Calculated properties

Crystal & Case & Method & Remark & E(+2/+1) − E$_V$, with E$_V$ of amorphous La$_2$O$_3$ [eV] \\
\hline
O-vacancy defect near the interface of an amorphous La$_2$O$_3$ film on amorphous SiO$_2$ & 0.5 Å deep in a-La$_2$O$_3$, measured from interface 1 & DFT (r2SCAN) & one site in one model; the defect moves or rebonds away from this site; a lower state of another sort isn't counted; a lower structure may be missing; the same calculation in HSE06 missed its lab check & 0.75 \\